We ran WC on a neutral vacancy on the Sn sublattice in orthorhombic Zr5Zn2Sn [Fmmm] (32 atoms/cell) and found that its electronic DOS in a window of about ±0.4 eV centered on the Fermi energy is 1.327 states/eV per atom.